* β-gallium oxide, O vacancy, three-coordinate oxygen site bonded to two tetrahedral gallium atoms, defect charge +2, scattering by free carriers excluded, orientationally averaged: HSE06 (partly with r²SCAN force constants) + T-matrix and Boltzmann transport (remark: the same calculation in r2SCAN missed its lab check on dopants that give free carriers; the defect's scattering is probably a little low; a lower structure may have been missed; this charge state may not be the stable one) defect concentration n$_{d}$ that lowers κ$_{L}$ by 10% at room temperature 2.7e+19 per cm³, defect concentration n$_{d}$ that lowers κ$_{L}$ by 50% at room temperature 4.9e+20 per cm³
* 4H-silicon carbide, silicon-site iridium (Ir$_{\mathrm{Si}}$), 4H, hexagonal silicon site, +1 charge state, electron-phonon scattering neglected, isotropic average: r²SCAN + T-matrix and Boltzmann transport (remark: this method missed its lab check on dopants that give free carriers; the defect's scattering is probably a little low) defect concentration n$_{d}$ that lowers κ$_{L}$ by 10% at room temperature 1.2e+18 per cm³, defect concentration n$_{d}$ that lowers κ$_{L}$ by 50% at room temperature 3.4e+19 per cm³
* GaN (gallium nitride), gallium-site iron (Fe$_{\mathrm{Ga}}$), charge state +1, 4 unpaired electrons, free-carrier scattering neglected, directionally averaged: PBEsol (partly with r²SCAN force constants) + T-matrix and Boltzmann transport (remark: the same calculation in r2SCAN missed its lab check on dopants that give free carriers; the defect's scattering is probably a little low; leaves out scattering by the defect's spin or reorientation; from a small supercell, whose images affect the defect strongly; sensitive to a small gap between the defect's levels) defect concentration n$_{d}$ that lowers κ$_{L}$ by 10% at room temperature 8.3e+18 per cm³, defect concentration n$_{d}$ that lowers κ$_{L}$ by 50% at room temperature 9.7e+19 per cm³
* diamond (carbon), substitutional palladium dopant (Pd$_{\mathrm{C}}$), charge state +2, free-carrier scattering neglected: HSE06 (partly with r²SCAN force constants) + T-matrix and Boltzmann transport (remark: the same calculation in r2SCAN missed its lab check on dopants that give free carriers; from a small supercell, whose images affect the defect strongly) defect concentration n$_{d}$ that lowers κ$_{L}$ by 10% at room temperature 1.4e+18 per cm³, defect concentration n$_{d}$ that lowers κ$_{L}$ by 50% at room temperature 2.1e+19 per cm³
* GaP (gallium phosphide), phosphorus-site hydrogen (H$_{\mathrm{P}}$), charge q = 0, off-site relaxation of H, quasi-interstitial beside the vacant site: PBEsol (partly with r²SCAN force constants) + T-matrix and Boltzmann transport (remark: the same calculation in r2SCAN missed its lab check) defect concentration n$_{d}$ that lowers κ$_{L}$ by 10% at room temperature 1.6e+18 per cm³, defect concentration n$_{d}$ that lowers κ$_{L}$ by 50% at room temperature 2.8e+19 per cm³
* wurtzite beryllium oxide (P6$_{3}$mc, #186), beryllium-site phosphorus (P$_{\mathrm{Be}}$), q = +3, without phonon-carrier scattering, orientational average: HSE06 (partly with r²SCAN force constants) + T-matrix and Boltzmann transport (remark: the same calculation in r2SCAN missed its lab check on dopants that give free carriers; the defect's scattering is probably a little low; from a small supercell, whose images affect the defect strongly; the force constants are rough) defect concentration n$_{d}$ that lowers κ$_{L}$ by 10% at room temperature 4.6e+18 per cm³, defect concentration n$_{d}$ that lowers κ$_{L}$ by 50% at room temperature 5.5e+19 per cm³
* beta-silicon nitride, boron interstitial (B$_{\mathrm{i}}$), q = +1, without phonon-carrier scattering, orientational average: HSE06 (partly with r²SCAN force constants) + T-matrix and Boltzmann transport (remark: the same calculation in r2SCAN missed its lab check on dopants that give free carriers; the defect's scattering is probably a little low; this method makes the pure crystal's conductivity far too high; a defect's relative effect may be much too large) defect concentration n$_{d}$ that lowers κ$_{L}$ by 10% at room temperature 8e+18 per cm³, defect concentration n$_{d}$ that lowers κ$_{L}$ by 50% at room temperature 1.2e+20 per cm³
* GaAs (gallium arsenide), gallium-site phosphorus (P$_{\mathrm{Ga}}$), defect charge +1, spin moment 1 μ$_{B}$, phonon-electron scattering not included: PBEsol (partly with r²SCAN force constants) + T-matrix and Boltzmann transport (remark: the same calculation in r2SCAN missed its lab check on dopants that give free carriers; the defect's scattering is probably a little low; leaves out scattering by the defect's spin or reorientation; from a small supercell, whose images affect the defect strongly) defect concentration n$_{d}$ that lowers κ$_{L}$ by 10% at room temperature 6.4e+18 per cm³, defect concentration n$_{d}$ that lowers κ$_{L}$ by 50% at room temperature 1.2e+20 per cm³
* cubic indium oxide, indium-site hafnium (Hf$_{\mathrm{In}}$), C2 site of the In sublattice, net charge +1, ignoring scattering by free electrons and holes: r²SCAN + T-matrix and Boltzmann transport (remark: this method missed its lab check on dopants that give free carriers; the defect's scattering is probably a little low) defect concentration n$_{d}$ that lowers κ$_{L}$ by 10% at room temperature 2.6e+20 per cm³
* zinc blende Ge$_{0.5}$Si$_{0.5}$, germanium-site vanadium, modeled as ordered, net defect charge -1 e, N↑ − N↓ = 2, scattering by free carriers omitted: r²SCAN + T-matrix and Boltzmann transport (remark: this method missed its lab check on dopants that give free carriers; leaves out scattering by the defect's spin or reorientation; the real, disordered material conducts heat much less well) defect concentration n$_{d}$ that lowers κ$_{L}$ by 10% at room temperature 4.8e+18 per cm³, defect concentration n$_{d}$ that lowers κ$_{L}$ by 50% at room temperature 6.6e+19 per cm³
* c-boron nitride, boron-site carbon (C$_{\mathrm{B}}$), charge state +1, free-carrier scattering neglected: HSE06 (partly with r²SCAN force constants) + T-matrix and Boltzmann transport (remark: the same calculation in r2SCAN missed its lab check on dopants that give free carriers; the defect's scattering is probably a little low) defect concentration n$_{d}$ that lowers κ$_{L}$ by 10% at room temperature 1.9e+20 per cm³
* sapphire (alumina), aluminum-site platinum (Pt$_{\mathrm{Al}}$), q = +1, without phonon-carrier scattering, orientational average: PBEsol (partly with r²SCAN force constants) + T-matrix and Boltzmann transport (remark: the same calculation in r2SCAN missed its lab check on dopants that give free carriers; the defect's scattering is probably a little low) defect concentration n$_{d}$ that lowers κ$_{L}$ by 10% at room temperature 1.5e+19 per cm³, defect concentration n$_{d}$ that lowers κ$_{L}$ by 50% at room temperature 2.5e+20 per cm³
* Si (silicon), substitutional copper dopant (Cu$_{\mathrm{Si}}$), charge state -1, free-carrier scattering neglected: HSE06 (partly with r²SCAN force constants) + T-matrix and Boltzmann transport (remark: the same calculation in r2SCAN missed its lab check on dopants that give free carriers; rough, as its electronic state depends on the k-points; the force constants are rough) defect concentration n$_{d}$ that lowers κ$_{L}$ by 10% at room temperature 1.4e+18 per cm³, defect concentration n$_{d}$ that lowers κ$_{L}$ by 50% at room temperature 3e+19 per cm³
* cubic boron phosphide, boron-site molybdenum (Mo$_{\mathrm{B}}$), q = +1, 2S = 2, no scattering by free electrons or holes: HSE06 (partly with r²SCAN force constants) + T-matrix and Boltzmann transport (remark: the same calculation in r2SCAN missed its lab check on dopants that give free carriers; leaves out scattering by the defect's spin or reorientation; from a small supercell, whose images affect the defect strongly) defect concentration n$_{d}$ that lowers κ$_{L}$ by 10% at room temperature 1.4e+18 per cm³, defect concentration n$_{d}$ that lowers κ$_{L}$ by 50% at room temperature 2.2e+19 per cm³
* AlN (aluminum nitride), aluminum-site phosphorus (P$_{\mathrm{Al}}$), q = +2, without phonon-carrier scattering, orientational average: HSE06 (partly with r²SCAN force constants) + T-matrix and Boltzmann transport (remark: the same calculation in r2SCAN missed its lab check on dopants that give free carriers; the defect's scattering is probably a little low) defect concentration n$_{d}$ that lowers κ$_{L}$ by 10% at room temperature 2.9e+19 per cm³, defect concentration n$_{d}$ that lowers κ$_{L}$ by 50% at room temperature 5.1e+20 per cm³
* InAs (indium arsenide), indium-site phosphorus (P$_{\mathrm{In}}$), charge state +2, free-carrier scattering neglected: HSE06 (partly with r²SCAN force constants) + T-matrix and Boltzmann transport (remark: the same calculation in r2SCAN missed its lab check on dopants that give free carriers; the defect's scattering is probably a little low) defect concentration n$_{d}$ that lowers κ$_{L}$ by 10% at room temperature 1.6e+19 per cm³, defect concentration n$_{d}$ that lowers κ$_{L}$ by 50% at room temperature 2.8e+20 per cm³
* cubic boron arsenide, arsenic-site germanium (Ge$_{\mathrm{As}}$), charge state -1, free-carrier scattering neglected: r²SCAN + T-matrix and Boltzmann transport (remark: this method missed its lab check on dopants that give free carriers; the change in the bonds probably reaches beyond the atoms calculated) defect concentration n$_{d}$ that lowers κ$_{L}$ by 10% at room temperature 1.5e+19 per cm³, defect concentration n$_{d}$ that lowers κ$_{L}$ by 50% at room temperature 1.8e+20 per cm³
* ZnInGaO$_{4}$ (indium gallium zinc oxide) (R3m, #160), gallium-site lanthanum (La$_{\mathrm{Ga}}$), charge-neutral defect, ordered configuration, averaged over crystal directions: PBEsol (partly with r²SCAN force constants) + T-matrix and Boltzmann transport (remark: the same calculation in r2SCAN missed its lab check; the real, disordered material conducts heat much less well) defect concentration n$_{d}$ that lowers κ$_{L}$ by 10% at room temperature 2.1e+19 per cm³, defect concentration n$_{d}$ that lowers κ$_{L}$ by 50% at room temperature 6.5e+20 per cm³
* MgO (Fm-3m), interstitial F, charge -1, no free-carrier scattering: HSE06 (partly with r²SCAN force constants) + T-matrix and Boltzmann transport (remark: the same calculation in r2SCAN missed its lab check on dopants that give free carriers; the defect's scattering is probably a little low; may not be converged in the phonon mesh) defect concentration n$_{d}$ that lowers κ$_{L}$ by 10% at room temperature 1.3e+19 per cm³, defect concentration n$_{d}$ that lowers κ$_{L}$ by 50% at room temperature 2.3e+20 per cm³
* GaSb (gallium antimonide), gallium-site silicon (Si$_{\mathrm{Ga}}$), charge state +1, free-carrier scattering neglected: r²SCAN + T-matrix and Boltzmann transport (remark: this method missed its lab check on dopants that give free carriers; the defect's scattering is probably a little low) defect concentration n$_{d}$ that lowers κ$_{L}$ by 10% at room temperature 6.1e+19 per cm³
* zinc-blende AlP (F-43m), Y on Al's site, neutral: PBEsol (partly with r²SCAN force constants) + T-matrix and Boltzmann transport (remark: the same calculation in r2SCAN missed its lab check; from a small supercell, whose images affect the defect strongly) defect concentration n$_{d}$ that lowers κ$_{L}$ by 10% at room temperature 2.3e+18 per cm³, defect concentration n$_{d}$ that lowers κ$_{L}$ by 50% at room temperature 6.5e+19 per cm³